Simulation summary

CaPbSO6 (space group P312) | r²SCAN+rVV10 | E_form -1.5 eV per atom
Y2Pt3Si (space group R-3m) | DFT-r2SCAN | E_form -1.2 eV per atom